Task: estimate the PBEsol result for ordered Hf0.5Ti0.5TaGe [I4mm].
Answer: bulk modulus B0 163 GPa

Q: What does PET-OMAD-S (machine-learned potential) give for TaNb2Si2Ge4 [P1]?
A: The bulk modulus B0 is 157 GPa.

Task: estimate the PET-OMAD-S (machine-learned potential) result for KCdBi intermetallic [P4/nmm].
Answer: bulk modulus B0 20 GPa

Q: What does PET-OMat-S (machine-learned potential) give for Sc2PtRh7In6 intermetallic [Pm]?
A: The bulk modulus B0 is 144 GPa.

Task: estimate the SevenNet-0 (machine-learned potential) result for MnV5B8 [C2].
Answer: bulk modulus B0 255 GPa

Q: What does LDA give for AlCrGaInO6 [R3]?
A: The bulk modulus B0 is 225 GPa.

Task: estimate the PET-OMat-S (machine-learned potential) result for PdPS [P213].
Answer: bulk modulus B0 102 GPa

Task: estimate the PBEsol result for PdRb2F3Br [Amm2].
Answer: bulk modulus B0 18 GPa